DFT results

| compound | case | functional | remark | mean distance between calcium and its coordinating neighbours [Å] | shortest Ca bond length [Å] | ECoN(Ca) | maximum Ca displacement from the ideal position [Å] | mean distance between barium and its coordinating neighbours [Å] | shortest Ba bond length [Å] |
|---|---|---|---|---|---|---|---|---|---|
| perovskite CaTiO3 with 6 Ba for Ca and 6 Zr for Ti in 8 formula units | one quasi-random cell, stress-free, space group P1 | r2SCAN+rVV10 | not checked against measurements | 2.596 | 2.441 | 7.3 | 0.52 | 2.869 | 2.662 |